When the reaction Br(g) → Br(surface) on Br/Cu(111) with 6.1 Br atoms nm⁻² adsorbed on the originally clean surface (0.66 nm² supercell) is calculated with rev-vdW-DF2//r2SCAN+rVV10 (remark: r2SCAN+rVV10 missed its lab check), the coverage-averaged reaction energy, 0 → this coverage is -3.10 eV.
When a parallel bilayer of GaSe-type AlTe on InSe in AbbA AbbA stacking (site letters run upward, cations lowercase and anions uppercase, layers constrained to equal in-plane lattice constants) is calculated with r2SCAN+rVV10 (remark: not checked against measurements), the relative energy with respect to AbbA BccB stacking is 81.83 meV per unit cell, the interlayer distance between facing atomic planes is 4.101 Å and the change in electrostatic potential from the bottom vacuum to the top vacuum is 62.0 mV.
We ran LC-ωPBE-D3(BJ)/SMD//B3LYP-D4 with no outer waters on the displacement of H2O from neutral [AuI(H2O)] by I⁻ in water to give the [AuI2]⁻ anion (remark: the same calculation in ωB97M-V/SMD missed its lab check; the method's mean absolute error on like measurements is 8.8 log units) and found that its common logarithm of the equilibrium binding constant at 25 °C is 14.7.
When the reaction Ir(C2H4)(Cp)* → Ir(C2H4)* + (Cp)* on Ir(111) is calculated with RPBE//rev-vdW-DF2 (remark: the barrier may be far too high, as the path may not begin at the reactant's lowest pose; DFT didn't follow the whole path), the activation barrier relative to the adsorbed reactant is 0.65 eV.
We ran RPBE on r2SCAN geometries on an added Be atom in a-Ta36Si14N50 (inserted into the largest voids, then relaxed, average over sites) (remark: the same calculation in r2SCAN missed its lab check; a learned potential made the glass; some hops end in hardly any well; the glass settled further at some sites; single hops understate the barrier to diffusion) and found that its smallest single-jump activation barrier is 0.83 eV and its transition-state solution energy for the easiest hop, relative to bulk beryllium is 0.46 eV.
We ran r2SCAN-D4//rev-vdW-DF2 on solid Re(C5H5)(CO)3 (molecular crystal, space group P21/c, 4 formula units per primitive cell, hypothetical packing copied from the Mn analogue) (remark: the same calculation in rev-vdW-DF2 missed its lab check on differences between like compounds; melting and decomposition are ignored; this method overstates metal-organics' vapor pressures, on average over tenfold; a very soft mode may overstate the entropy and pressure) and found that its base-10 logarithm of the vapor pressure in Pa at 25 °C is 0.9, its base-10 logarithm of the vapor pressure in Pa at 75 °C is 3.0, its base-10 logarithm of the vapor pressure in Pa at 125 °C is 4.5 and its sublimation temperature T_sub at a vapour pressure of 1 mmHg is 326 K.
We ran r2SCAN-D4//PBE0-D3(BJ) on the gas-phase reaction SnMe2(OMe)2 → SnMe(OMe)2 + Me and found that its reaction enthalpy for bond cleavage at 298 K is 251.5 kJ/mol.
We ran optB88-vdW//r2SCAN+rVV10 on the reaction [C2H3O2]* + Ru(C6H6)(chd) → [C2H3O2]Ru(C6H6)* + chd (Ru(C6H6)(chd) = (benzene)(1,3-cyclohexadiene)ruthenium) at a full inhibitor layer of acetic acid (bound by AcOH + NH2* → C2H3O2* + NH3; 4.3 per nm²), less one molecule per cell, on amorphous Si3N4 with 4.3 NH2 and 4.3 NH per nm² (1.16 nm² cell) (remark: not checked against measurements; from a constrained structure, not a true saddle; its edge-sharing tetrahedra may be unusually reactive; one patch of a glass that a learned potential made; the slab has a lower form; the true top may be higher) and found that its energy of the transition state with respect to the separated reactants is 1.74 eV and its surface reaction barrier starting from the adsorbed state is 2.78 eV.
When the reaction MoCl5 → MoCl4* + Cl* on amorphous HfO2 with no terminating surface groups (surface cell area 1.19 nm², p = 10 Pa) is calculated with transition-state theory on rev-vdW-DF2//r2SCAN+rVV10 (remark: this method missed its lab check on sticking probabilities; an upper limit; no saddle was found; one patch of a glass that a learned potential made), the log10 of the probability of reaction per gas-surface collision at 250 °C is 0.0.
When gaseous Bi(vinyl) (name: vinylbismuth) is calculated with ωB97M-V//ωB97X-D3(BJ), the cation relaxation energy (E_relaxed − E_neutral geometry) is -0.04 eV and the ΔE_relax (anion, neutral geometry → anion geometry) is -0.04 eV.
We ran optB88-vdW//rev-vdW-DF2 on the decomposition of chemisorbed or physisorbed CO2 to surface-bound CO and O on Al/Rh-terminated RhAl(110) (remark: not checked against measurements) and found that its reaction energy at infinite separation of the adsorbed species is -1.23 eV.
When the aqueous conversion of [SiF3(OH)(H2O)] (trigonal bipyramidal, singlet) to [SiF3(OH)] (tetrahedral, singlet) (water in the balanced reaction taken as liquid) is calculated with r2SCAN-D4/SMD//B3LYP-D4 with no outer waters (remark: not checked against measurements), the change in standard Gibbs free energy at 25 °C is -9.6 kJ/mol.
When WAl12 in Im-3 (r2SCAN structure) is calculated with HSE06 + Boltzmann transport with a constant relaxation time (remark: the same calculation in r2SCAN missed its lab check on Hall coefficients for a constant mean free path), the initial slope dρ_H/dB of the ordinary Hall resistivity at 295 K (negative if electron-like) is -5.29 ×10⁻¹⁰ m³/C.
When gaseous RhCp(CO)(NCMe)⁺ (cation of: (acetonitrile)(carbonyl)(cyclopentadienyl)rhodium) is calculated with ωB97M-V//ωB97X-D3(BJ), the ground-state multiplicity is 2.
We ran RPBE//rev-vdW-DF2 on the surface reaction Rh(PF3)3_ads → Rh(PF3)2_ads + PF3_ads over Rh(111) (remark: this method puts whole depositions too far uphill; a bond is so stretched that an adsorbate may be little more than its pieces) and found that its reaction energy at infinite separation of the adsorbed species is -0.56 eV.
When the gas-phase reaction [Al(NMe2)3]2 → 2 Al(NMe2)3 is calculated with ωB97M(2)//PBE0-D3(BJ) (remark: not checked against measurements), the ΔH_diss(298 K) is 196.8 kJ/mol.
When polar orthorhombic (Pca21) ZrO2 with N on 3.12% of the anion sites and H on 3.12% of the anion sites (cell and ions relaxed to zero stress, Zr32O60N2H2 cell, single-domain state, 1 along the long axis, 3 along P measured from the fluorite phase) is calculated with r2SCAN+rVV10 (remark: not checked against measurements), the elastic stiffness constant C44 is 82 GPa, the elastic stiffness constant C55 is 86 GPa and the elastic stiffness constant C66 is 119 GPa.
We ran PBE0-D3(BJ)/SMD//B3LYP-D4 on the aqueous oxidation of the Si-H bond of Si(OSiH3)3-H (a cluster model of silicon's native oxide) by H2O2 with H3O⁺ (3 further explicit waters, etchant at 1 mol/L, its parts already together, a second alternative to the lowest path found, multistep oxidation) (remark: this method missed its lab check) and found that its overall free-energy barrier ΔG‡ (25 °C, largest climb from the reactants or any earlier minimum) is 120.4 kJ/mol.
We ran ωB97X-D3(BJ) on gas-phase ligand exchange between In(CH3)3 and AlH3 to form InH(CH3)2 and AlH2(CH3) and found that its r(In–C) of the reacting bond in the first reactant is 2.15 Å, its In-C Mayer BO (reacting bond, reactant 1) is 1.03, its q(In) (Hirshfeld, reactant 1) is 0.60 e, its r(Al-H) for the reacting bond of reactant 2 is 1.59 Å, its Mayer bond index for the Al-H bond that reacts in the second reactant is 0.95 and its q_Hirshfeld(Al) in reactant 2 is 0.49 e.
We ran rev-vdW-DF2//r2SCAN+rVV10 on InCp adsorbed on hydroxylated β-Ga2O3(010), with 5.8 terminal OH and 5.8 bridging OH per nm² (molecular adsorbate, areal density 0.73 nm⁻²) (remark: not checked against measurements) and found that its adsorption energy (negative if bound) is -0.64 eV.
When AlI on the mixed aluminum/nickel-terminated NiAl (110) surface is calculated with r2SCAN+rVV10//rev-vdW-DF2 (remark: the same calculation in rev-vdW-DF2 missed its lab check on binding energies), the free energy of adsorption with harmonic vibrational contributions at 200 °C and 10 Pa is -1.71 eV, the free energy of adsorption with harmonic vibrational contributions at 300 °C and 10 Pa is -1.47 eV and the free energy of adsorption with harmonic vibrational contributions at 400 °C and 10 Pa is -1.22 eV.
When the reaction CCHCHCHC* → CHCHCHC* + C* on Ni/Si-terminated NiSi(010) (axes b < a < c) is calculated with optB88-vdW//rev-vdW-DF2 (remark: not checked against measurements; the surface itself rearranges), the reaction energy at infinite separation of the adsorbed species is -0.27 eV.
When the gas-phase dissociation SnMe2(NH2)2⁺ → SnMe2(NH2)⁺ + NH2 is calculated with ωB97M-V//ωB97X-D3(BJ) (remark: not checked against measurements), the dissociation energy at 0 K is 1.32 eV.
We ran PBEsol on r2SCAN+rVV10 geometries on Si in place of Hf at the 180° domain wall on (010) in polar orthorhombic (Pca21) Hf0.5Zr0.5O2 (with the tetragonal pattern kept and the polar layers in register, cations ordered in planes that alternate along c, at -2% biaxial strain across the polar axis, charge 0, defect at (0, 0, 0) of the non-polar parent's cell, one defect per 53 Å² of wall, wall moving with oxygen staying in its cation tetrahedron) (remark: not checked against measurements; the wall slides freely from some places; corrected for a drift in the clean cell's energy) and found that its barrier to the wall stepping through the defect in the more favorable direction is 0.115 eV, its domain-wall step barrier through the defect, harder direction is 0.402 eV, its overall activation energy for the domain wall to cross the defect, easier direction is 0.804 eV and its overall energy barrier for the domain wall to pass the defect, harder direction is 0.809 eV.
We ran r2SCAN+rVV10 on the reaction Hf(NMe2)4 → C8H23HfN4* + H* (by C-H scission; Hf(NMe2)4 = tetrakis(dimethylamido)hafnium) at a full inhibitor layer of trimethoxy(phenyl)silane (bound by SiPh(OMe)3 → SiC9H13O3* + ½ H2; 1.3 per nm²) on clean W(110) (surface cell area 1.48 nm²) (remark: not checked against measurements; other bonds change too) and found that its ΔE, separated reactants → adsorbed products is -1.82 eV.
When the reaction Ti* + 4 F* + 4 Hhfac(g) → Ti vacancy + Ti(hfac)4(g) + 4 HF(g) at a top Ti atom (originally bonded to 4 O and 2 F) on fluorinated anatase TiO2(101), with 10.3 F per nm² (1.16 nm² cell) is calculated with ωB97M-V//r2SCAN+rVV10 (remark: r2SCAN+rVV10 missed its lab check on which materials etch), the overall ΔE per removed atom is 4.35 eV.
When a Zn atom (bonded to 4 O at 1.94 to 2.14 Å) in amorphous In-Ga-Zn-O (In:Ga:Zn = 5:1:6) (sample 3, generated by quenching, no defect introduced) is calculated with r2SCAN with semicore states (remark: such values missed their lab check; a learned potential made the glass), the ⁶⁷Zn quadrupole coupling C_Q (eQV_zz/h) is -25.5 MHz.
When the gas-phase insertion SiBr4 + SiH2 → SiH2BrSiBr3 is calculated with PBE0-D3(BJ)//ωB97X-D3(BJ) (remark: the same calculation in ωB97M-V missed its lab check on activation energies), the activation enthalpy at 298 K relative to the separated reactants on the singlet surface is -37.4 kJ/mol.
We ran HSE on a Si atom (bonded to 3 Si at 2.34 to 2.39 Å; 2.1 Å from the defect's centre; 6.7 Å into the Si from the interface) at a Si vacancy (charge -1; spin moment 1 μB; 6.7 Å into the Si from the interface) in a stack of SiO2-on-silicon system with (110) substrate orientation (remark: one small model of the interface) and found that its Si IAO charge (ground state) is -0.22 e.
When In_Ga in free-standing monolayer GaS is calculated with r2SCAN+rVV10 (remark: a lower bound, as the guest's own compounds aren't counted; not checked against measurements), the zero-charge defect formation energy, gallium-rich growth conditions, solid In as reference phase is 0.31 eV and the zero-charge defect formation energy, sulfur-rich growth conditions, solid In as reference phase is -1.15 eV.
We ran transition-state theory on r2SCAN+rVV10 on the reaction SiH2I2(g) → SiH2I* + I* (dissociative adsorption; the two halves go to neighbouring atoms of two dimers in one row) at whichever two nearby dimer atoms give the lowest path (bare Si and bare Si) on clean Si(001)-(2×1) surface (2.36 nm² supercell) (remark: this method missed its lab check on barriers; a lower path may exist; a state with two lone dangling bonds may have a lower, spin-polarized form) and found that its log10(rate/s⁻¹) per free site from the gas at 1 Torr, 400 °C is 4.3, its log10(rate/s⁻¹) per free site from the gas at 1 Torr, 600 °C is 3.5, its log10(rate/s⁻¹) per free site from the gas at 1 Torr, 800 °C is 3.0, its log10(rate/s⁻¹) per free site from the gas at 1 Torr, 1000 °C is 2.7, its log10 k (s⁻¹) for barrier crossing from the adsorbed state, 400 °C is 11.1 and its log10 k (s⁻¹) for barrier crossing from the adsorbed state, 600 °C is 11.4.
We ran ωB97X-D3(BJ) on the gas-phase abstraction reaction of WO2Cl2 with SiH3 to give WO2Cl and SiH3Cl and found that its r(W–Cl) of the reacting bond in the first reactant is 2.25 Å, its W-Cl Mayer BO (reacting bond, reactant 1) is 1.09 and its q(W) (Hirshfeld, reactant 1) is 0.78 e.